Computed values

(334)[1-10] symmetric tilt GB in C11b-structure MoSi2 / DFT-r2SCAN (remark: not checked against measurements) / γGB 2.144 J m-2 / ΔV/A 0.39 Å
the Σ67 (337)[1-10] symmetric tilt grain boundary in rock-salt ZrN / DFT-r2SCAN (remark: not checked against measurements; a lower structure may exist) / γGB 2.28 J m-2 / ΔV/A 0.61 Å
the (121) twin boundary in MnP-type NiSi / RPBE (remark: not checked against measurements) / γGB 0.898 J m-2
(314) twin interface in beta-tin / DFT-r2SCAN (remark: this method missed its lab check; r2SCAN puts another bulk phase lower; a lower structure may exist; may depend on the cell's size; sensitive to the k-points) / γGB 0.228 J m-2 / ΔV/A 0.30 Å
Σ27 (115)[1-10] symmetric tilt grain boundary in fcc Al / DFT-r2SCAN (remark: this method missed its lab check) / γGB 0.567 J m-2 / ΔV/A 0.20 Å
Σ11 (113)[1-10] symmetric tilt grain boundary in rock-salt TiC / DFT-r2SCAN (remark: not checked against measurements) / γGB 1.408 J m-2 / ΔV/A 0.15 Å
Σ5 (310)[001] symmetric tilt grain boundary in fluorite CoSi2 / RPBE (remark: not checked against measurements; may include another fault beside the boundary; a lower structure may exist) / γGB 1.019 J m-2
Σ9 (110) twist grain boundary in fcc Ir / RPBE (remark: the same calculation in r2SCAN missed its lab check) / γGB 1.851 J m-2
Σ5 (001) twist grain boundary in bcc Nb / DFT-PBEsol (remark: the same calculation in r2SCAN missed its lab check) / γGB 1.389 J m-2
Σ83 (119)[1-10] symmetric tilt grain boundary in rock-salt MgO / DFT-r2SCAN (remark: not checked against measurements) / γGB 2.058 J m-2 / ΔV/A 1.07 Å
Σ7 (21-30)[0001] symmetric tilt grain boundary in hcp Hf / RPBE (remark: the same calculation in r2SCAN missed its lab check; may depend on the cell's size) / γGB 0.687 J m-2
the Σ29 (423)[11-2] symmetric tilt grain boundary in bcc Mo / RPBE (remark: the same calculation in r2SCAN missed its lab check) / γGB 1.846 J m-2
Σ5 (001) twist grain boundary in fcc Rh / RPBE (remark: the same calculation in r2SCAN missed its lab check) / γGB 1.093 J m-2
asymmetric 52.2° grain boundary (3 -4 0)/(2 -11 10) (Σ75) in bcc Ta / DFT-r2SCAN (remark: not checked against measurements; may depend on the cell's size) / γGB 1.29 J m-2
[110]-axis ATGB with a 78.6° tilt angle and (0 0 1)/(-7 7 2) boundary planes in CsCl-structure RuAl / RPBE (remark: not checked against measurements) / γGB 1.51 J m-2
Σ19 (532)[-111] symmetric tilt grain boundary in L12 Al3Sc / DFT-PBEsol (remark: not checked against measurements) / γGB 1.092 J m-2
Σ83 (119)[1-10] symmetric tilt grain boundary in diamond-cubic C / DFT-PBEsol (remark: not checked against measurements; a lower structure may exist) / γGB 3.299 J m-2
47° (1 -1 0)/(-1 -5 2) asymmetric grain boundary in θ-CuAl2 / RPBE (remark: not checked against measurements; sensitive to the k-points) / γGB 0.43 J m-2
Σ11 (332)[1-10] symmetric tilt grain boundary in CsCl-type IrAl / DFT-PBEsol (remark: not checked against measurements) / γGB 1.272 J m-2
(10-13) twin boundary of WC-structured MoP / RPBE (remark: not checked against measurements) / γGB 1.274 J m-2
asymmetric 27.8° grain boundary (2 -8 7)/(-10 4 1) (Σ13) in fluorite NiSi2 / DFT-PBEsol (remark: not checked against measurements) / γGB 1.1 J m-2
Σ5 (310)[001] symmetric tilt grain boundary in bcc W / DFT-PBEsol (remark: the same calculation in r2SCAN missed its lab check) / γGB 2.286 J m-2
monoclinic HfO2 with a (-101) twin boundary / DFT-r2SCAN (remark: not checked against measurements) / γGB 0.742 J m-2 / ΔV/A 0.06 Å
asymmetric 73° grain boundary (-1 0 4)/(2 0 1) in D022 Al3Ti / DFT-PBEsol (remark: not checked against measurements) / γGB 1.13 J m-2